Computed values

[r2SCAN+rVV10] Ca5PoSe4 (I4/m): average QTAIM atomic volume of Ca = 14.1 Å3, average QTAIM atomic volume of Po = 47.3 Å3, average QTAIM atomic volume of Se = 39.2 Å3
[r2SCAN+rVV10] BiCdO2Cl (P21/m): mean net atomic charge of Bi from Bader analysis = 1.86 e, mean net atomic charge of Cd from Bader analysis = 1.30 e, mean net atomic charge of O from Bader analysis = -1.22 e, mean net atomic charge of Cl from Bader analysis = -0.71 e